## 4H-SiC, point defect Fe<sub>Si</sub>, polytype 4H, h site of the Si sublattice, defect charge +1, spin moment 1 μ<sub>B</sub>
HSE06 results
remark: from a small supercell, whose images affect the defect strongly
smallest eigenvalue of the on-site force-constant matrix of Fe: 17.3 eV/Å²
on-site IFC of Fe (intermediate axis): 19.6 eV/Å²
largest eigenvalue of the on-site force-constant matrix of Fe: 22.1 eV/Å²

## bixbyite In2O3 in Ia-3, interstitial Fe, charge +2, 4 unpaired electrons
r2SCAN results
remark: rough, as an atom is too loosely held to be harmonic
smallest eigenvalue of the on-site force-constant matrix of Fe: 11.9 eV/Å²
on-site IFC of Fe (intermediate axis): 15.2 eV/Å²
largest eigenvalue of the on-site force-constant matrix of Fe: 15.2 eV/Å²